DFT results

When a slab cut parallel to the (111) plane of ZrRb2Br6 (about 12 Å thick (on the ordered crystal's own axes), with Tl for the outermost Rb) is calculated with GGA-PBEsol, the EA is 4.1 eV.
We ran MS1 on a slab cut parallel to the (100) plane of VNa2KSe4 (about 11 Å thick (on the ordered crystal's own axes), with S for the outermost Se) and found that its EA is 4.3 eV.
When the sodium hydride (001) surface (#225) (7.2 Å film) is calculated with r²SCAN, the EA is 0.6 eV.
When the N_{S} defect (site 2 of 3) in a sheet of Pt2HfS3Se3 (1 in 9) is calculated with HSE12s (remark: doubtful), the EA is 5.0 eV.
We ran TASK on a (001) film of CdHgTe2 (about 12 Å thick (on the ordered crystal's own axes)) and found that its EA is 3.2 eV.
We ran HSE12s on the SrGeTeO6 (11-20) surface (#149) (10.2 Å film) and found that its EA is 4.3 eV.
When the (010) surface of MgTe2 (Pnnm) (7.0 Å film) is calculated with HISS+SOC, the EA is 3.8 eV.
When the PtSbAs (001) surface (#198) (12.4 Å film) is calculated with r²SCAN, the EA is 4.8 eV.
We ran LDA on a sheet of Li2HfCl6 (R-3) (3 layers) and found that its EA is 4.6 eV.
When the ordered Mg0.5Hg0.5I (11-20) surface (#166) (10.2 Å film) is calculated with sX-LDA, the EA is 3.4 eV.
We ran GGA-PBEsol on the gallium orthoniobate (110) surface (#109) (7.0 Å film) and found that its EA is 4.9 eV.
We ran WC on the (110) surface of LaCu2F6 (C2/m) (3.7 Å film) and found that its EA is 5.3 eV.
When the Au2RhY (100) surface (#119) (8.3 Å film) is calculated with HSE, the EA is 3.6 eV.
When the ordered CdS0.2Te0.8 (11-20) surface (#160) (4.5 Å film) is calculated with LDA, the EA is 3.6 eV.
When the LuNa3Cl6 (10-10) surface (#148) (8.1 Å film) is calculated with GGA-PBEsol, the EA is 2.3 eV.
We ran HISS on the (100) surface of Ba2CuGe2O7 (P-421m) (8.5 Å film) and found that its EA is 2.5 eV.
When a (110) film of ScCuSe2 (about 11 Å thick (on the ordered crystal's own axes), with Te for the outermost Se) is calculated with LDA, the EA is 4.6 eV.
We ran vdW-DF2 on the AuBaSbTe3 (010) surface (#11) (6.7 Å film) and found that its EA is 3.9 eV.
When the TlSbO4 (010) surface (#65) (10.8 Å film) is calculated with GGA-PBEsol, the EA is 7.1 eV.
We ran r²SCAN on the TlK2PO4 (100) surface (#44) (11.3 Å film) and found that its EA is 1.0 eV.
We ran GGA-PBEsol on the CaMg2PBi (11-20) surface (#156) (6.7 Å film) and found that its EA is 3.7 eV.
We ran HSE on the Al2GaAsSb2 (100) surface (#119) (4.2 Å film) and found that its EA is 3.5 eV.
We ran vdW-DF-C09 on an atomically thin sheet of In2BiSb3Te9 (#8) (1 layer) and found that its EA is 4.7 eV.
When the ordered Sc0.5Ga0.5N (010) surface (#8) (6.7 Å film) is calculated with HISS, the EA is 2.0 eV.